Simulation summary

* orthorhombic Na2KS3 in Amm2, uniaxial [100] strain of +2.25%, laterally clamped: GGA-PBE mean distance to the closest neighbouring atom 2.568 Å, min. S–1NN distance 2.142 Å, distance from sulfur to the furthest atom in its first coordination sphere 2.155 Å
* Sn3TeSe5 in P31m, on the lattice of Pt3TeSe5: GGA-PBEsol mean distance to the closest neighbouring atom 2.652 Å, average distance from the Sn site to its 6 nearest neighbors 2.694 Å
* tetragonal V5B2Si in I4/mcm, uniaxial [110] strain of +2%, laterally clamped: r²SCAN mean distance to the closest neighbouring atom 2.187 Å, min. V–1NN distance 2.233 Å, distance from vanadium to the furthest atom in its first coordination sphere 2.674 Å
* tetragonal ordered AlAs0.8Sb0.2 in I-4m2, ε_biax = +1% in the (001) plane, all other strains zero: GGA-PBEsol mean distance to the closest neighbouring atom 2.506 Å, min. Al–1NN distance 2.491 Å, distance from aluminum to the furthest atom in its first coordination sphere 2.632 Å
* bismuth oxyiodide, 2D sheet, uniaxial Δa/a_0 = +2%, with a the shortest lattice vector: LDA mean distance to the closest neighbouring atom 2.651 Å, thickness excluding van der Waals radii 6.006 Å, min. I–1NN distance 3.328 Å, distance from iodine to the furthest atom in its first coordination sphere 4.216 Å, in-plane lateral strain -0.689 %
* hexagonal strontium digallide in P6/mmm, uniaxial [1-100] strain of +1.6%, laterally clamped: GGA-PBEsol mean distance to the closest neighbouring atom 2.816 Å, min. Ga–1NN distance 2.507 Å, distance from gallium to the furthest atom in its first coordination sphere 2.521 Å
* CoOCl, 2D sheet: GGA-PBEsol mean distance to the closest neighbouring atom 1.987 Å, thickness excluding van der Waals radii 4.777 Å, unit cell dimension a 3.023 Å, lattice constant b 3.687 Å, average distance from the Co site to its 6 nearest neighbors 2.004 Å
* rhombohedral LaCo2BiO6 in R32, fixed LaTi2BiO6 cell: GGA-PBEsol mean distance to the closest neighbouring atom 2.082 Å, average distance from the Co site to its 6 nearest neighbors 2.000 Å
* orthorhombic ordered Mg0.5Zn0.5Se0.25Te0.75 in Pmm2, under +1.8% shear between [001] and [010]: GGA-PBE mean distance to the closest neighbouring atom 2.629 Å, min. Se–1NN distance 2.576 Å, distance from selenium to the furthest atom in its first coordination sphere 2.601 Å
* trigonal ordered GaTe0.25Se0.75 in P3m1, under +1.5% shear between [1-100] and [0001]: PBE+D3(BJ) mean distance to the closest neighbouring atom 2.492 Å, min. Te–1NN distance 2.620 Å, distance from tellurium to the furthest atom in its first coordination sphere 2.622 Å
* cubic ScNiZn2 in Fm-3m, fixed TiNiZn2 cell: GGA-PBEsol mean distance to the closest neighbouring atom 2.564 Å, average distance from the Sc site to its 8 nearest neighbors 2.564 Å
* ScTaV2Re2 in Imm2, +1.12% shear strain between [001] and [010]: GGA-PBEsol mean distance to the closest neighbouring atom 2.688 Å, min. Sc–1NN distance 2.984 Å, distance from scandium to the furthest atom in its first coordination sphere 3.170 Å
* NbSi2 in I4/mmm, on the lattice of WSi2: GGA-PBEsol mean distance to the closest neighbouring atom 2.595 Å, average distance from the Nb site to its 10 nearest neighbors 2.615 Å
* CuAu-ordered Ga2AsP in P-4m2, on the lattice of Al2AsP: GGA-PBE mean distance to the closest neighbouring atom 2.417 Å, average distance from the Ga site to its 4 nearest neighbors 2.432 Å
* chromium tribromide, 2D sheet, +0.5% in-plane biaxial strain: GGA-PBE mean distance to the closest neighbouring atom 2.524 Å, thickness excluding van der Waals radii 2.872 Å, min. Cr–1NN distance 2.524 Å, distance from chromium to the furthest atom in its first coordination sphere 2.524 Å
* monoclinic ordered Ge0.5Si0.5O2 in C2, fixed SnSiO4 cell: GGA-PBE mean distance to the closest neighbouring atom 1.669 Å, average distance from the Ge site to its 4 nearest neighbors 1.759 Å